Calculated properties

## TmBi2O4Br [P4/mmm]
r2SCAN results
principal EFG component Vzz at the Bi site: -24.8 ×10²¹ V/m²
η of the EFG at Bi: 0.00
magnitude of e²qQ/h at the Bi site: 253 MHz
position of the highest-frequency peak in the bismuth NQR spectrum: 42.1 MHz
principal EFG component Vzz at the O site: 6.11 ×10²¹ V/m²
η of the EFG at O: 0.92

## CsGeBrF2 [P21/m]
r2SCAN+rVV10 results
principal EFG component Vzz at the Cs site: 4.81 ×10²¹ V/m²
η of the EFG at Cs: 0.17
magnitude of e²qQ/h at the Cs site: 0.399 MHz
position of the highest-frequency peak in the cesium NQR spectrum: 0.085 MHz
principal EFG component Vzz at the Ge site: -17.3 ×10²¹ V/m²
η of the EFG at Ge: 0.35

## Y4AgC2 [Cmcm]
r2SCAN results
principal EFG component Vzz at the Ag site: -4.30 ×10²¹ V/m²
η of the EFG at Ag: 0.71
principal EFG component Vzz at the C site: -0.41 ×10²¹ V/m²
η of the EFG at C: 0.46

## Na2NpF6 [P321]
r2SCAN+U results
principal EFG component Vzz at the Na site: 0.83 ×10²¹ V/m²
η of the EFG at Na: 0.10
magnitude of e²qQ/h at the Na site: 2.09 MHz
position of the highest-frequency peak in the sodium NQR spectrum: 1.05 MHz

## V4GaSiC2 [P-6m2]
r2SCAN results
principal EFG component Vzz at the C site: 0.04 ×10²¹ V/m²
η of the EFG at C: 0.00

## YRu2RhB [P4/mmm]
r2SCAN results
principal EFG component Vzz at the Rh site: -5.61 ×10²¹ V/m²
η of the EFG at Rh: 0.00
principal EFG component Vzz at the B site: 0.17 ×10²¹ V/m²
η of the EFG at B: 0.00
magnitude of e²qQ/h at the B site: 0.168 MHz
position of the highest-frequency peak in the boron NQR spectrum: 0.084 MHz

## Ag5(BF4)2F4 [P-1]
r2SCAN results
principal EFG component Vzz at the B site: -0.022 ×10²¹ V/m²
η of the EFG at B: 0.95
magnitude of e²qQ/h at the B site: 0.021 MHz
position of the highest-frequency peak in the boron NQR spectrum: 0.012 MHz

## La2PdAl7 [I41md]
r2SCAN results
principal EFG component Vzz at the Pd site: 0.82 ×10²¹ V/m²
η of the EFG at Pd: 0.27
magnitude of e²qQ/h at the Pd site: 13.0 MHz
position of the highest-frequency peak in the palladium NQR spectrum: 3.85 MHz

## Sr2PdZnAl6 [R-3]
r2SCAN results
principal EFG component Vzz at the Al site: -1.90 ×10²¹ V/m²
η of the EFG at Al: 0.23
magnitude of e²qQ/h at the Al site: 6.74 MHz
position of the highest-frequency peak in the aluminum NQR spectrum: 2.00 MHz

## SrAgZn [C2/m]
r2SCAN results
principal EFG component Vzz at the Sr site: 0.60 ×10²¹ V/m²
η of the EFG at Sr: 0.48
magnitude of e²qQ/h at the Sr site: 4.45 MHz
position of the highest-frequency peak in the strontium NQR spectrum: 0.727 MHz
principal EFG component Vzz at the Ag site: 3.85 ×10²¹ V/m²
η of the EFG at Ag: 0.36

## TiNbSb [Pnma]
r2SCAN results
principal EFG component Vzz at the Ti site: 4.07 ×10²¹ V/m²
η of the EFG at Ti: 0.70
magnitude of e²qQ/h at the Ti site: 24.3 MHz
position of the highest-frequency peak in the titanium NQR spectrum: 4.94 MHz
principal EFG component Vzz at the Nb site: 6.03 ×10²¹ V/m²
η of the EFG at Nb: 0.72

## MgTeO4 [P2/c]
r2SCAN results
principal EFG component Vzz at the Mg site: -1.28 ×10²¹ V/m²
η of the EFG at Mg: 0.36
magnitude of e²qQ/h at the Mg site: 6.17 MHz
position of the highest-frequency peak in the magnesium NQR spectrum: 1.81 MHz
principal EFG component Vzz at the Te site: -10.6 ×10²¹ V/m²
η of the EFG at Te: 0.85

## Zr4Nb2In3C3 [C2/c]
r2SCAN results
principal EFG component Vzz at the Nb site: 5.52 ×10²¹ V/m²
η of the EFG at Nb: 0.24
magnitude of e²qQ/h at the Nb site: 42.7 MHz
position of the highest-frequency peak in the niobium NQR spectrum: 7.09 MHz

## Y5AgS4 [C2/m]
r2SCAN results
principal EFG component Vzz at the Ag site: -4.47 ×10²¹ V/m²
η of the EFG at Ag: 0.11

## Fr2PtSb2 [Cmcm]
r2SCAN+rVV10 results
principal EFG component Vzz at the Sb site: 22.4 ×10²¹ V/m²
η of the EFG at Sb: 0.26
magnitude of e²qQ/h at the Sb site: 295 MHz
position of the highest-frequency peak in the antimony NQR spectrum: 87.3 MHz

## Zr3NiIr2Zn2Ga [Amm2]
r2SCAN results
principal EFG component Vzz at the Ni site: 3.22 ×10²¹ V/m²
η of the EFG at Ni: 0.51
magnitude of e²qQ/h at the Ni site: 12.6 MHz
position of the highest-frequency peak in the nickel NQR spectrum: 6.57 MHz
principal EFG component Vzz at the Zn site: 1.78 ×10²¹ V/m²
η of the EFG at Zn: 0.14